Simulation summary

Within DFT (PBEsol), a sheet of HfPtSe4 is found to have a lowest q = 0 optical phonon frequency ν$_{opt}$ (minus sign if imaginary) of -92.78 cm^-1.

trigonal ordered InP$_{0.25}$Sb$_{0.75}$ (space group P3m1) was studied in PET-OMat-S (machine-learned potential), where its lowest q = 0 optical phonon frequency ν$_{opt}$ (minus sign if imaginary) equals 24.48 cm^-1.

monoclinic ordered PtGe$_{0.5}$Si$_{0.5}$ (space group P2$_1$/m) was studied in SevenNet-0 (machine-learned potential), where its lowest q = 0 optical phonon frequency ν$_{opt}$ (minus sign if imaginary) equals -28.30 cm^-1.

Within DFT (PBEsol), RbNaMgF4 (space group P4/mmm) is found to have a lowest q = 0 optical phonon frequency ν$_{opt}$ (minus sign if imaginary) of -142.0 cm^-1.

Within GFN1-xTB (tight binding), an atomically thin sheet of MoSSe is found to have a lowest q = 0 optical phonon frequency ν$_{opt}$ (minus sign if imaginary) of 97.16 cm^-1.

tetragonal ZrO$_2$ (space group P4$_2$/nmc) (under biaxial strain of +3% in the (110) plane, other dimensions fixed) was studied in DFT (PBE), where its lowest q = 0 optical phonon frequency ν$_{opt}$ (minus sign if imaginary) equals 21.74 cm^-1, its relative permittivity ε$_r$ (electronic contribution, averaged over directions) equals 5.430 and its zero-frequency electronic refractive index (directional average) equals 2.330. Experiment gives ZrO2 (tetragonal, P42/nmc) a refractive index of 2.05 (film, visible region, approximate). Experiment gives unstrained ZrO2 (tetragonal, P42/nmc) an electronic permittivity of 4.9 (average over directions).

Within DFT (PBE), cubic TlCl (space group Fm$\bar{3}$m) ([001] axis strained uniaxially by +1.5%) is found to have a lowest q = 0 optical phonon frequency ν$_{opt}$ (minus sign if imaginary) of 49.47 cm^-1 and a relative permittivity ε$_r$ (electronic contribution, averaged over directions) of 4.007. As measured, unstrained TlCl (Pm-3m) has an electronic permittivity of 5.1 (table mostly at 300 K).

orthorhombic ordered Ta$_{0.5}$Nb$_{0.5}$As (space group Imm2) was studied in PET-OMat-S (machine-learned potential), where its lowest q = 0 optical phonon frequency ν$_{opt}$ (minus sign if imaginary) equals 130.9 cm^-1.

Within optB88-vdW, trigonal ZrGeCl$_6$ (space group P$\bar{3}$1m) is found to have a lowest q = 0 optical phonon frequency ν$_{opt}$ (minus sign if imaginary) of -74.90 cm^-1.

Within PET-MAD-S 1.6 (machine-learned potential), rhombohedral PbMgS$_2$ (space group R$\bar{3}$m) is found to have a lowest q = 0 optical phonon frequency ν$_{opt}$ (minus sign if imaginary) of 81.25 cm^-1.

wurtzite InN was studied in GFN1-xTB (tight binding), where its lowest q = 0 optical phonon frequency ν$_{opt}$ (minus sign if imaginary) equals 67.88 cm^-1.

Within GFN1-xTB (tight binding), rhombohedral ordered Ga$_{0.8}$Al$_{0.2}$Sb$_{0.2}$As$_{0.8}$ (space group R3m) is found to have a lowest q = 0 optical phonon frequency ν$_{opt}$ (minus sign if imaginary) of 24.78 cm^-1.

Within PET-OMat-S (machine-learned potential), tetragonal ThAu$_2$Al$_2$ (space group P4/nmm) (under biaxial strain of +1.5% in the (110) plane, other dimensions fixed) is found to have a lowest q = 0 optical phonon frequency ν$_{opt}$ (minus sign if imaginary) of 51.69 cm^-1.

Al4As3Sb (space group R3m) was studied in GFN1-xTB (tight binding), where its lowest q = 0 optical phonon frequency ν$_{opt}$ (minus sign if imaginary) equals -28.72 cm^-1.

Within PET-OMAD-S+D3(BJ) (machine-learned potential), AuAlCl2Br2 (space group Cm) is found to have a lowest q = 0 optical phonon frequency ν$_{opt}$ (minus sign if imaginary) of -50.10 cm^-1.

Within MEAM (force field), gamma-TiAl (ε$_{biax}$ = -1.2% in the (100) plane) is found to have a lowest q = 0 optical phonon frequency ν$_{opt}$ (minus sign if imaginary) of 241.4 cm^-1.

trigonal Mg$_2$ZnO$_3$ (space group P$\bar{3}$m1) (ε$_{biax}$ = +1% in the (0001) plane) was studied in DFT (PBEsol), where its lowest q = 0 optical phonon frequency ν$_{opt}$ (minus sign if imaginary) equals 109.1 cm^-1, its relative permittivity ε$_r$ (electronic contribution, averaged over directions) equals 3.521, its zero-frequency electronic refractive index (directional average) equals 1.877 and its linear birefringence (e-ray index minus o-ray index) equals -0.005.

Within DFT (PBEsol), L12 Pd$_3$Sn ([111] axis strained uniaxially by +0.5%) is found to have a lowest q = 0 optical phonon frequency ν$_{opt}$ (minus sign if imaginary) of 110.8 cm^-1.

trigonal Na$_2$CuBr$_3$ (space group P$\bar{3}$m1) was studied in PET-MAD-S 1.6 (machine-learned potential), where its lowest q = 0 optical phonon frequency ν$_{opt}$ (minus sign if imaginary) equals -28.09 cm^-1.

CuPt-ordered In$_{0.5}$Al$_{0.5}$P (space group R3m) was studied in DFT (PBE), where its lowest q = 0 optical phonon frequency ν$_{opt}$ (minus sign if imaginary) equals 78.58 cm^-1 and its relative permittivity ε$_r$ (electronic contribution, averaged over directions) equals 9.402.

trigonal HfZrMoN$_3$ (space group P3m1) was studied in MACE-MPA-0 (machine-learned potential), where its lowest q = 0 optical phonon frequency ν$_{opt}$ (minus sign if imaginary) equals -108.6 cm^-1.

trigonal ordered Ge$_{0.75}$Si$_{0.25}$ (space group P3m1) (ε$_{biax}$ = +1.5% in the (0001) plane) was studied in DFT-LDA, where its lowest q = 0 optical phonon frequency ν$_{opt}$ (minus sign if imaginary) equals 53.12 cm^-1.

Within DFT (PBE), hexagonal InGaO$_3$ (space group P6$_3$/mmc) is found to have a lowest q = 0 optical phonon frequency ν$_{opt}$ (minus sign if imaginary) of 80.99 cm^-1.

tetragonal ordered Mg$_{0.5}$Cd$_{0.5}$Ni$_2$O$_4$ (space group I$\bar{4}$m2) was studied in PET-OMat-S (machine-learned potential), where its lowest q = 0 optical phonon frequency ν$_{opt}$ (minus sign if imaginary) equals 121.7 cm^-1.

Within r2SCAN meta-GGA, AgAuSe (space group P63/mmc) (remark: doubtful: it relaxed to a cell whose proportions differ from the given one's by over 8%) is found to have a lowest q = 0 optical phonon frequency ν$_{opt}$ (minus sign if imaginary) of -36.12 cm^-1.

tetragonal NbN (space group I4$_1$md) (ε$_{biax}$ = -2.25% in the (001) plane) was studied in PET-OMAD-S (machine-learned potential), where its lowest q = 0 optical phonon frequency ν$_{opt}$ (minus sign if imaginary) equals 192.0 cm^-1.

Pb2TiHfO6 (space group P4/mmm) was studied in SevenNet-l3i5 (machine-learned potential), where its lowest q = 0 optical phonon frequency ν$_{opt}$ (minus sign if imaginary) equals -260.6 cm^-1.

orthorhombic WGeSi$_2$O$_8$ (space group Pmmm) was studied in PET-OMat-S (machine-learned potential), where its lowest q = 0 optical phonon frequency ν$_{opt}$ (minus sign if imaginary) equals -202.8 cm^-1.

Within PET-MAD-S 1.6+D3(BJ) (machine-learned potential), orthorhombic GaB$_7$N$_4$P$_4$ (space group Pmm2) is found to have a lowest q = 0 optical phonon frequency ν$_{opt}$ (minus sign if imaginary) of -98.00 cm^-1.

CaPd2P2 (space group I4/mmm) was studied in PET-OMat-S (machine-learned potential), where its lowest q = 0 optical phonon frequency ν$_{opt}$ (minus sign if imaginary) equals 60.39 cm^-1.

Within rigid-ion Morse (force field), Al2O3 (space group P-4m2) is found to have a lowest q = 0 optical phonon frequency ν$_{opt}$ (minus sign if imaginary) of -279.4 cm^-1.

monoclinic Ag$_3$VO$_4$ (ε$_{biax}$ = -2.25% in the (001) plane) was studied in DFT (PBEsol), where its lowest q = 0 optical phonon frequency ν$_{opt}$ (minus sign if imaginary) equals 43.27 cm^-1.